First-principles data

MACE-MPA-0 (machine-learned potential) predicts that monoclinic CaGe4O9 (#5) (ε_biax = +0.5% in the (010) plane) has a total energy per atom referenced to zero strain of 0.411 meV per atom and a half-trace of the in-plane stress tensor (compression negative) of 1.044 GPa.
PBEsol+DMFT gives orthorhombic SrFeN2 (#64) a highest long-lived on-site d-electron moment in the paramagnetic (PM) phase of 0.650 μ_B, a largest unscreened (instantaneous) d-shell local moment of 1.974 μ_B and a quasiparticle mass renormalisation of 1.614.
HSE03 predicts that orthorhombic sodium diselenide (#64) has a calculated lowest direct bandgap of 1.806 eV and a harmonic mean of the directional hole effective masses of 0.895 mₑ.
r2SCAN+rVV10 gives trigonal WMo2S2Se2Te2 (#156) (P3m1-type order, 4% pairs of dissimilar atoms) a D_calc of 7.194 g/cm^3, a mean distance to the closest neighbouring atom of 2.545 Å, an a of 3.325 Å and a cell parameter along the c axis of 41.13 Å.
HSE predicts that tetragonal ordered Cd0.4Zn0.6Se (#119) (ε_biax = +2.4% in the (001) plane) has an a of 4.238 Å, a cell parameter along the c axis of 28.74 Å, a D_calc of 5.249 g/cm^3, a mean distance to the closest neighbouring atom of 2.547 Å, a shortest Zn–X distance (X in the first shell) of 2.502 Å and a longest Zn–X distance (X = first-shell neighbor) of 2.506 Å.
RS-DDH gives triclinic TlIBr6 (#2) a calculated lowest direct bandgap of 3.067 eV.
GW (G₀W₀@PBE) predicts that B4 magnesium sulphide (initial structure: wurtzite) has a calculated band gap of 4.9 eV.
r2SCAN+rVV10 gives PdAlF6 (C2/m) a formation energy from the elements of -2.5 eV per atom.